With DFT (LDA), we obtain for Si8C7Ge (space group P3m1, No. 156) a density of states within about 0.4 eV of the Fermi level of 0.110 states/eV per atom. With PBE+D2, we obtain for FeCl2 (space group C2/m, No. 12) (remark: not the ground state; doubtful) a density of states within about 0.4 eV of the Fermi level of 0.900 states/eV per atom. With DFT-r2SCAN, we obtain for Sn4PtSe10 (space group P-3m1, No. 164) a density of states within about 0.4 eV of the Fermi level of 0.104 states/eV per atom. Calculations on V3Hf2Ta3C8 (space group Pm) with WC yield a density of states within about 0.4 eV of the Fermi level of 0.452 states/eV per atom.